Computed values

When slip by 1/2[1-11] on (110) in tetragonal WSi2 (space group I4/mmm) (between atomic planes 2.26 Å apart, under 2% tensile biaxial strain in the plane) is calculated with PBEsol on r2SCAN geometries (remark: not checked against measurements), the γ_us (normal relaxation only) is 2242 mJ/m². When slip by 1/2[110] on (001) in cubic Au (space group Fm-3m) is calculated with RPBE on r2SCAN geometries (remark: not checked against measurements), the γ_us (normal relaxation only) is 217 mJ/m². When slip by 1/2[1-10] on (110) in CdSe (space group F-43m) is calculated with PBEsol on r2SCAN geometries (remark: not checked against measurements), the γ_us (normal relaxation only) is 589 mJ/m². We ran LDA on r2SCAN geometries on slip by 1/3[2-1-10] on (01-10) in hexagonal TiSi2 (space group P6222) (between atomic planes 0.66 Å apart) (remark: not checked against measurements) and found that its unstable stacking fault energy γ_usf with in-plane relaxation also allowed is 2139 mJ/m². We ran HSE06 on r2SCAN geometries on slip by 1/2[1-10] on (111) in cubic GaAs (space group F-43m) (in the shuffle set, with 2×10²⁰ free electrons per cm³) (remark: not checked against measurements) and found that its unstable stacking fault energy γ_usf with in-plane relaxation also allowed is 1177 mJ/m². When slip by 1/2[1-10] on (111) in GaSb (space group F-43m) (in the shuffle set, under 3% tensile strain along the plane's normal, counting the work against that constant stress) is calculated with DFT-r2SCAN (remark: not checked against measurements), the unstable stacking fault energy γ_usf with in-plane relaxation also allowed is 964 mJ/m² and the fractional slip displacement at the energy maximum, with lateral as well as normal relaxation is 0.5. When slip by 1/3[1-100] on (0001) in hexagonal GaN (space group P63mc) (in the glide set, with 2×10²⁰ free electrons per cm³) is calculated with LDA on r2SCAN geometries (remark: not checked against measurements), the γ_us (normal relaxation only) is 1943 mJ/m² and the GSFE at full slip (normal relaxation only) is 37.4 mJ/m². When slip by 1/2[11-1] on (011) in In (space group I4/mmm) is calculated with RPBE on r2SCAN geometries (remark: not checked against measurements), the unstable stacking fault energy γ_usf with in-plane relaxation also allowed is 75.9 mJ/m².